r2SCAN+D3(BJ) run on Sn2CdMg3O6 (Pm, #6), neutral O monovacancy (site 4 of 6), supercell size: 24 atoms, reference: pure elements finished: defect formation energy = 5.16 eV
PET-OMat-S+D3(BJ) (machine-learned potential) run on Ga5InAs3Sb3 (Pmm2, #25), neutral As-on-Sb antisite defect (site 1 of 3), supercell size: 24 atoms, reference: pure elements finished: defect formation energy = -0.41 eV
vdW-DF-C09 run on Zr3S2Se3Te, neutral Zr vacancy (next to 4 S and 2 Se) in a sheet, 27-atom cell, from the pure elements (remark: doubtful: it includes the strain energy of another functional's geometry) finished: defect formation energy = 6.13 eV
GGA-PBEsol run on Ga3InPt4Y2 (P-4m2, #115), neutral In-on-Pt antisite defect (site 2 of 3), supercell size: 30 atoms, reference: pure elements finished: defect formation energy = 1.70 eV
rVV10 run on Pt5SSe9 (P3m1, #156), neutral Se monovacancy (site 7 of 9), supercell size: 45 atoms, reference: pure elements finished: defect formation energy = 1.70 eV
optB88-vdW run on MoW3Se5Te3 (P1, #1), neutral W monovacancy (next to 3 Se and 3 Te), supercell size: 24 atoms, reference: pure elements (remark: doubtful: it includes the strain energy of another functional's geometry) finished: defect formation energy = 2.65 eV
DFT-LDA run on Al6AgNiTi4 (Imm2, #44), neutral Al monovacancy (site 2 of 6), supercell size: 24 atoms, reference: pure elements (remark: doubtful: it includes the strain energy of another functional's geometry) finished: defect formation energy = 2.40 eV
PET-OMAD-S (machine-learned potential) run on TaHf3Se8 (P-3m1, #164), neutral Hf monovacancy (site 2 of 2), supercell size: 36 atoms, reference: pure elements (remark: doubtful: it includes the strain energy of another functional's geometry) finished: defect formation energy = 7.17 eV
GGA-PBEsol run on PdHfSi (P31m, #157), neutral Pd-on-Si antisite defect (next to 3 Hf and 6 Pd), supercell size: 27 atoms, reference: pure elements finished: defect formation energy = 1.15 eV
r²SCAN run on Sc6S5 (C2/m, #12), neutral Sc monovacancy (site 2 of 2), S-rich environment, 33 atoms per supercell finished: defect formation energy = -2.15 eV
GGA-PBEsol run on Ni2Nb (I4/mmm, #139), neutral Ni-on-Nb antisite defect, Ni-rich environment, 27 atoms per supercell finished: defect formation energy = 0.23 eV
WC run on NaK2I3 (Immm, #71), neutral Na monovacancy, supercell size: 30 atoms, reference: pure elements (remark: doubtful: it includes the strain energy of another functional's geometry) finished: defect formation energy = 3.73 eV
r²SCAN run on Fr2AsP2 (Fmmm), neutral Fr vacancy (8-fold site), 30-atom cell, from the pure elements finished: defect formation energy = 1.85 eV
PET-MAD-S 1.6 (machine-learned potential) run on Hf4AlC2Se (P-6m2), neutral Se vacancy, 32-atom cell, from the pure elements finished: defect formation energy = 3.66 eV
HSE run on WNb4Se10 (Cm, #8), neutral Nb monovacancy (site 4 of 4), supercell size: 45 atoms, reference: pure elements (remark: doubtful: it includes the strain energy of another functional's geometry) finished: defect formation energy = 5.41 eV
HSE run on TiTa2NbC4 (P4/mmm), neutral Ti-on-Ta antisite, 32-atom cell, from the pure elements (remark: doubtful: it includes the strain energy of another functional's geometry) finished: defect formation energy = -0.58 eV
MACE-MPA-0 (machine-learned potential) run on Ga3Mg (Pm-3m, #221), neutral Mg monovacancy, Ga-rich environment, 32 atoms per supercell finished: defect formation energy = 0.13 eV
SOGGA run on KVS2O8 (R-3), neutral S vacancy, 36-atom cell, from the pure elements (remark: doubtful: it includes the strain energy of another functional's geometry) finished: defect formation energy = 4.59 eV
optB88-vdW run on YScSe2 (P-3m1), neutral Se vacancy, 36-atom cell, from the pure elements (remark: doubtful: it includes the strain energy of another functional's geometry) finished: defect formation energy = 4.62 eV
GGA-PBEsol run on Mn3TeO8 (C2/m, #12), neutral O monovacancy (site 2 of 3), supercell size: 36 atoms, reference: pure elements (remark: not the ground state; doubtful: the cell isn't fully relaxed) finished: defect formation energy = 2.40 eV
GGA-PBEsol run on CdPb4STe4 (C2/m, #12), neutral Te monovacancy (next to 3 Cd and 3 Pb), supercell size: 30 atoms, reference: pure elements finished: defect formation energy = 1.83 eV
SevenNet-0 (machine-learned potential) run on Cu5Rh (R32, #155), neutral Cu monovacancy (next to 10 Cu and 2 Rh), Cu-rich environment, 24 atoms per supercell finished: defect formation energy = 1.06 eV
r²SCAN run on Ti4N (Cmmm, #65), neutral N self-interstitial, Ti-rich environment, 30 atoms per supercell finished: defect formation energy = -0.16 eV
r2SCAN+D3(BJ) run on Pt5S4Se3Te3 (P1, #1), neutral Se monovacancy (site 1 of 3), supercell size: 30 atoms, reference: pure elements finished: defect formation energy = 1.72 eV
HSE run on Sn2Y2La2O (I4/mmm, #139), neutral O monovacancy, supercell size: 35 atoms, reference: pure elements (remark: doubtful: it includes the strain energy of another functional's geometry) finished: defect formation energy = 6.20 eV
r²SCAN run on VNb2Ta2N5 (P-6m2, #187), neutral N self-interstitial, supercell size: 40 atoms, reference: pure elements finished: defect formation energy = 4.13 eV
r²SCAN run on TaCrCa2O6 (C2/m, #12), neutral Ca monovacancy, supercell size: 40 atoms, reference: pure elements (remark: not the ground state) finished: defect formation energy = 7.20 eV
PET-MAD-S 1.6 (machine-learned potential) run on Zr2Nb2CN (P4mm), neutral Zr vacancy (next to 1 N), 24-atom cell, from the pure elements finished: defect formation energy = 2.96 eV
PET-OMat-S (machine-learned potential) run on Ga2AgLiSe4 (I-4, #82), neutral Ga monovacancy (site 2 of 2), supercell size: 32 atoms, reference: pure elements finished: defect formation energy = 3.93 eV
r2SCAN+rVV10 run on Ga8P6AsSb (Amm2, #38), neutral Ga monovacancy (next to 1 As, 2 P and 1 Sb), supercell size: 32 atoms, reference: pure elements finished: defect formation energy = 2.97 eV
r²SCAN run on Pt12HfSc3 (P4/mmm, #123), neutral Sc monovacancy (site 1 of 2), supercell size: 32 atoms, reference: pure elements finished: defect formation energy = 5.62 eV
HSE run on ZnFe8 (I4/mmm, #139), neutral Fe monovacancy (14-fold site), Zn-rich environment, 27 atoms per supercell (remark: doubtful: it includes the strain energy of another functional's geometry) finished: defect formation energy = 1.03 eV